When BaPtSb (space group P-6m2, #187) is calculated with r2SCAN+rVV10, the bulk modulus is 67 GPa.
When yttrium sesquisulfide (space group Pnma, #62) is calculated with r2SCAN+rVV10, the bulk modulus is 87 GPa.
We ran r2SCAN on ReAlGe (space group I4mm, #107) and found that its bulk modulus is 207 GPa.
When Y2CoRuGa2 (space group Pmc21, #26) is calculated with r2SCAN, the bulk modulus is 97 GPa.
We ran r2SCAN on Ta2Nb3O12 (space group Pbcn) and found that its bulk modulus is 70 GPa.
We ran r2SCAN+rVV10 on Ti2Sn2WMoO14 (space group P-1) and found that its bulk modulus is 107 GPa.
We ran r2SCAN+rVV10 on Ba4SiTeSe (space group I212121, #24) and found that its bulk modulus is 30 GPa.
When Y5SiSe4 (space group Immm, #71) is calculated with r2SCAN, the bulk modulus is 79 GPa.
When Na2Hf9N12 (space group C2/m, #12) is calculated with r2SCAN, the bulk modulus is 133 GPa.
We ran r2SCAN on MgPd2Pb (space group I4/mmm, #139) and found that its bulk modulus is 106 GPa.
When LaIr2Ga3 (space group Cmcm, #63) is calculated with r2SCAN, the bulk modulus is 135 GPa.
When SrSc34O5N30 (space group I4/m, #87) is calculated with r2SCAN, the bulk modulus is 205 GPa.